Simulation summary

hybrid DFT (HSE06) run on C-type O3Y2, vacancy–H defect pair (V_Y–H_i) finished: complex binding energy for V_Y^3- + H_i^+ → (V_Y-H_i)^2- (positive means attraction) = 1.95 eV, complex binding energy for V_Y^3- + H_i^- → (V_Y-H_i)^4- (positive means attraction) = -0.91 eV
r2SCAN+rVV10 with HSE06 band edges run on Cd2HgSeTe2 (space group Cmc21), N on the Te site (N_Te), in the growth that favours it most finished: defect formation energy at mid-gap = 3.76 eV
hybrid DFT (HSE06) run on Br9Nb2Rb3(0001) surface (space group P63/mmc), outermost layer Rb, subsurface 3 Br, from the bulk band edges finished: ionization potential (IP) = 4.83 eV
r2SCAN with HSE06 band edges run on Ca4GeP4 (space group P42/nmc), interstitial Ge (remark: further charges may be stable) finished: charge-state transition level (4+/3+) referenced to the VBM = 0.32 eV, charge-state transition level (4+/3+) under the CBM = 0.49 eV, charge-state transition level (3+/2+) referenced to the VBM = 0.57 eV, charge-state transition level (3+/2+) under the CBM = 0.23 eV, charge-state transition level (2+/+) referenced to the VBM = 0.70 eV, charge-state transition level (2+/+) under the CBM = 0.11 eV